Simulation summary

monoclinic ZnMgO₂ in C2/m was studied in MACE-MPA-0 (machine-learned potential), where its volume equals 10 Å³ per atom.
The point defect Va_{Cd}⁰ (next to 2 S and 2 Se) in orthorhombic Cd₃S₂Se in Imm2 (30-atom supercell, referenced to the pure elements) was studied in MACE-MPA-0 (machine-learned potential), where its formation energy equals 2.4 eV.